Computed values

ZnCd3Se4 [I-42m]
functional: PBE+D2
calculated minimum vertical band gap: 0.672 eV

ordered InP₀.₂₅As₀.₇₅ [Fmm2]
functional: r²SCAN
remark: doubtful: it includes the strain energy of another functional's geometry
energy difference ΔE with respect to the Pmm2 ordered configuration: -0.572 meV/atom

YInO₃ [R3c]
functional: GGA-PBEsol
c33: 175.3 GPa
c44: 57.70 GPa
Poisson's ratio (Voigt–Reuss–Hill average): 0.331
longitudinal acoustic velocity (polycrystalline average): 6.032 km/s
transverse sound velocity v_t of the polycrystalline aggregate: 3.032 km/s
Debye temperature from elastic constants: 425.2 K

Ge₃SSe₂ [I4/mmm]
functional: PET-OMat-S (machine-learned potential)
remark: without LO-TO splitting
maximum zone-center phonon frequency (no LO-TO splitting): 165 cm^-1

La2YLuO6 [P3m1], P3m1 order with 40% unlike pairs
functional: SevenNet-0 (machine-learned potential)
energy per atom referenced to the P3m1-ordered phase with 20% unlike pairs: -8.207 meV/atom

SnSi2 [I4/mmm], -2.25% biaxial strain in the (110) plane, other dimensions held
functional: GGA-PBEsol
remark: doubtful
energy difference ΔE with respect to the unstrained lattice: 11.27 meV/atom

ScOBiS₂ [P4/nmm]
functional: MACE-MPA-0+D3(BJ) (machine-learned potential)
lowest ω_opt(Γ) (< 0 if imaginary): 22.84 cm^-1

Pb₅C₃Ge₂ [P3m1], pressure: 3 GPa
functional: GGA-PBEsol
density of states within about 0.2 eV of the Fermi energy: 0.274 states/eV per atom

Sc₃YB₂N₆ [Cm]
functional: GGA-PBEsol
cell volume per atom: 14 Å3/atom

LiFeAsO₄ [I-4]
functional: PET-OMat-S (machine-learned potential)
remark: without LO-TO splitting
maximum zone-center phonon frequency (no LO-TO splitting): 763 cm^-1

ordered Mg₀.₅Zn₀.₅O [Cm]
functional: LDA
directional harmonic mean hole mass ⟨1/m_h*⟩⁻¹: 0.811 m_0

InGaSSe [P3m1], (0001)-plane biaxial strain: +3%, cell clamped out of plane
functional: PBE+D3(BJ)
average nearest-neighbor distance: 2.534 angstrom
shortest Se nearest-neighbour distance: 2.529 angstrom
longest Se–neighbour distance in the first coordination sphere: 2.638 angstrom

Zr₆TiGeO₁₆ [C2], (001)-plane biaxial strain: -3.6%, cell clamped out of plane
functional: rigid-ion Morse (force field)
energy difference ΔE with respect to the unstrained lattice: 56.62 meV/atom
mean biaxial stress (tension positive): -23.74 GPa

Pb₂HfNbO₆ [Pmm2]
functional: GGA-PBEsol
lowest ω_opt(Γ) (< 0 if imaginary): -31.97 cm^-1

CoTe, sheet
functional: LDA
work function φ: 4.3 eV

SnPb3Se3Te [Pm]
functional: B3LYP
remark: doubtful: the step to a band edge, which was taken from another method's bands, may not hold here
calculated E_g: 0.9 eV

NbWSi₄ [Amm2], (010) in-plane biaxial strain of +2.25%
functional: PET-OMat-S (machine-learned potential)
energy difference ΔE with respect to the unstrained lattice: 12.57 meV/atom
mean biaxial stress (tension positive): 6.011 GPa

V₃Co₂Ni₂C₇ [Cmcm]
functional: GGA-PBE
formation energy per atom: 0.4 eV/atom

argutite (GeO₂), uniaxially strained by +1% along [100]
functional: GGA-PBEsol
c lattice constant: 2.882 angstrom
density ρ: 6.123 g/cm^3
average nearest-neighbor distance: 1.885 angstrom
shortest O nearest-neighbour distance: 1.885 angstrom
longest O–neighbour distance in the first coordination sphere: 1.923 angstrom
avg. transverse strain ε_T: -0.325 %
observed: unstrained GeO2 (argutite (tetragonal), P42/mnm): a = 4.395, c = 2.852 Å; unstrained GeO2 (α, tetragonal, P42/mnm): density 6.239 g/cm³ (293 K)

cubic double perovskite Sr₂CdWO₆
functional: PET-OMat-S+D3(BJ) (machine-learned potential)
cell volume per atom: 14 Å3/atom

CoNiSi4 [R-3m], +1% uniaxial strain along [1-100]
functional: SevenNet-0 (machine-learned potential)
cell volume per atom: 13 Å3/atom

NiO₈F₂, ultrathin sheet
functional: GGA-PBE
largest single-site spin moment (m_max): 1.379 μ_B

ScInAl₂O₆ [R3]
functional: rSCAN
calculated minimum vertical band gap: 4.201 eV

Ba₃Co₄Pt₄ [Cmcm]
functional: GGA-PBE
largest single-site spin moment (m_max): 1.700 μ_B